1. In2Ga2AlAs5 in I-4m2: DFT-PBEsol elastic Debye temperature θ_D 293.0 K
2. NiCu2Pt in P4/mmm, No. 123: DFT-r2SCAN elastic Debye temperature θ_D 324.8 K
3. TiSi2C3 in Pmm2, No. 25: DFT-PBEsol elastic Debye temperature θ_D 748.2 K
4. GeAs4STe6 in P-3m1, No. 164: rVV10 elastic Debye temperature θ_D 227.8 K